Computed values

1. amorphous oxide with a metal composition of In:Ga:Zn = 1:4:1, Ga atom (bonded to 5 O; 3.47 Å from the defect) at interstitial H (charge -1; as a hydroxyl; nearest metals Zn at 2.3 Å, Ga at 2.3 Å, In at 2.5 Å, Ga at 2.8 Å and Ga at 3.0 Å): r2SCAN meta-GGA (remark: such values missed their lab check; a learned potential made the glass; metals trap two of the electrons, and in HSE06 such forms are almost never as stable as charge +1) ⁷¹Ga quadrupolar coupling constant C_Q 9.3 MHz, electric field gradient asymmetry parameter 0.52
2. amorphous Ga-Zn oxide (Ga:Zn = 5:1), Ga atom (bonded to 4 O; 3.09 Å from the defect) at an O vacancy (charge +2; the missing O was bonded to 3 Ga; nearest metals Ga at 2.2 Å, Ga at 2.4 Å, Ga at 2.5 Å, Ga at 2.5 Å and Ga at 2.8 Å): r2SCAN meta-GGA (remark: such values missed their lab check; a learned potential made the glass; includes a lasting rearrangement of the glass) ⁷¹Ga quadrupolar coupling constant C_Q 13.9 MHz, electric field gradient asymmetry parameter 0.53
3. amorphous Ga-Zn-O with Ga:Zn = 1:1, Ga atom (bonded to 5 O; 2.54 Å from the defect) at interstitial H (charge -1; as H on metal; nearest metals Ga at 1.6 Å, Ga at 2.5 Å, Zn at 2.7 Å, Ga at 2.8 Å and Zn at 3.0 Å): r2SCAN meta-GGA (remark: such values missed their lab check; a learned potential made the glass; usually not the lowest form at this charge; includes a lasting rearrangement of the glass) ⁷¹Ga quadrupolar coupling constant C_Q -10.2 MHz, electric field gradient asymmetry parameter 0.81
4. amorphous In-Ga-O with In:Ga = 2:1, Ga atom (bonded to 4 O; 2.84 Å from the defect) at an O vacancy holding two H (charge +2; as one H on metal and a hydroxyl; the missing O was bonded to 1 In and 2 Ga; nearest metals Ga at 1.8 Å, Ga at 2.0 Å, In at 2.6 Å, In at 3.3 Å and In at 3.3 Å): r2SCAN meta-GGA (remark: such values missed their lab check; a learned potential made the glass; includes a lasting rearrangement of the glass) ⁷¹Ga quadrupolar coupling constant C_Q 14.9 MHz, electric field gradient asymmetry parameter 0.18
5. amorphous Ga2O3 (a-Ga2O3), Ga atom (bonded to 5 O at 1.82 to 1.99 Å), quenched sample no. 5, free of defects: r2SCAN meta-GGA (remark: such values missed their lab check; a learned potential made the glass) ⁷¹Ga quadrupolar coupling constant C_Q 6.8 MHz, electric field gradient asymmetry parameter 0.67
6. amorphous In-Ga oxide (In:Ga = 1:5), Ga atom (bonded to 5 O; 1.87 Å from the defect) at an O vacancy (charge +2; the missing O was bonded to 3 Ga; nearest metals Ga at 1.9 Å, Ga at 1.9 Å, Ga at 2.0 Å, Ga at 3.5 Å and Ga at 3.6 Å): LAK on r²SCAN geometries (remark: such values missed their lab check; a learned potential made the glass) ⁷¹Ga quadrupolar coupling constant C_Q -24.7 MHz
7. amorphous Ga-Zn oxide (Ga:Zn = 2:1), Ga atom (bonded to 4 O; 1.97 Å from the defect) at an O vacancy with two H 3.4 and 5.8 Å away (charge +2; as one H on metal and a hydroxyl; the missing O was bonded to 2 Ga and 1 Zn; the metals nearest to the vacant site are Ga at 1.7 Å, Ga at 2.0 Å, Zn at 2.2 Å, Ga at 3.3 Å and Zn at 3.4 Å): HSE06 on r²SCAN geometries (remark: such values missed their lab check; a learned potential made the glass; includes a lasting rearrangement of the glass) ⁷¹Ga quadrupolar coupling constant C_Q -17.7 MHz
8. amorphous In-Ga-O with In:Ga = 1:2, Ga atom (bonded to 5 O; 3.28 Å from the defect) at an O vacancy holding one H (charge -1; as H on metal; the missing O was bonded to 3 Ga; nearest metals Ga at 1.9 Å, Ga at 2.1 Å, Ga at 2.4 Å, Ga at 2.7 Å and Ga at 3.4 Å): LAK on r²SCAN geometries (remark: such values missed their lab check; a learned potential made the glass; it may ionize in a larger cell; metals trap two of the electrons, and in HSE06 such forms are almost never as stable as charge +1) ⁷¹Ga quadrupolar coupling constant C_Q 21.5 MHz
9. amorphous oxide with a metal composition of In:Ga:Zn = 2:3:1, Ga atom (bonded to 4 O; 2.41 Å from the defect) at interstitial H (charge -1; as a hydroxyl; nearest metals Ga at 2.4 Å, Ga at 2.8 Å, Zn at 2.8 Å, In at 2.9 Å and In at 3.1 Å): r2SCAN meta-GGA (remark: such values missed their lab check; a learned potential made the glass; it may ionize in a larger cell; metals trap two of the electrons, and in HSE06 such forms are almost never as stable as charge +1; includes a lasting rearrangement of the glass) ⁷¹Ga quadrupolar coupling constant C_Q 14.8 MHz, electric field gradient asymmetry parameter 0.30
10. amorphous In-Ga-O with In:Ga = 1:1, Ga atom (bonded to 4 O; 2.73 Å from the defect) at interstitial H (charge -1; as a hydroxyl; nearest metals Ga at 2.3 Å, In at 2.6 Å, In at 2.7 Å, Ga at 2.7 Å and Ga at 2.7 Å): HSE06 on r²SCAN geometries (remark: such values missed their lab check; a learned potential made the glass; metals trap two of the electrons, and in HSE06 such forms are almost never as stable as charge +1; includes a lasting rearrangement of the glass) ⁷¹Ga quadrupolar coupling constant C_Q 24.6 MHz
11. amorphous oxide with a metal composition of In:Ga:Zn = 3:2:1, Ga atom (bonded to 5 O; to 4 O without the defect; 3.93 Å from the defect) at an O vacancy (charge 0; the missing O was bonded to 3 In and 1 Ga; nearest metals In at 1.9 Å, In at 2.1 Å, In at 2.4 Å, Ga at 2.4 Å and Ga at 3.7 Å): HSE06 on r²SCAN geometries (remark: such values missed their lab check; a learned potential made the glass; it may ionize in a larger cell) ⁷¹Ga quadrupolar coupling constant C_Q -8.2 MHz
12. amorphous oxide with a metal composition of In:Ga:Zn = 3:1:1, Ga atom (bonded to 5 O at 1.87 to 2.00 Å), quenched sample no. 6, free of defects: r2SCAN meta-GGA (remark: such values missed their lab check; a learned potential made the glass) ⁷¹Ga quadrupolar coupling constant C_Q 6.6 MHz, electric field gradient asymmetry parameter 0.47